Calculated properties

Task: estimate the ωB97X-D3(BJ) result for gaseous SbF4 (name: antimony tetrafluoride).
Answer: shortest Sb-F distance (center to ligand) 1.863 Å, longest Sb-F distance (center to ligand) 1.925 Å, smallest F-Sb-F angle 95 degrees and largest F-Sb-F angle 163 degrees